Calculated properties

r2SCAN+rVV10 predicts that ZnCs2GeS4 (Fddd) has a heat of formation of -1.12 eV per atom.
DFT-r2SCAN gives Na2Cm2Ti3O10 (I4/mmm) a heat of formation of -3.18 eV per atom.
DFT-r2SCAN gives Y3HfAl8 (P3m1) a heat of formation of -0.53 eV per atom.
DFT-r2SCAN gives BaPd9Ge2 (I41/amd) a heat of formation of -0.47 eV per atom.
DFT-r2SCAN predicts that FeRh2Ir2 (Immm) has a heat of formation of -0.06 eV per atom.
DFT-r2SCAN predicts that La3Pd2Al7 (R-3m) has a heat of formation of -0.71 eV per atom.
DFT-r2SCAN predicts that CePt3Al5 (Pnma) has a heat of formation of -1.10 eV per atom.
DFT-r2SCAN gives SrZnOS (Pbca) a heat of formation of -2.04 eV per atom.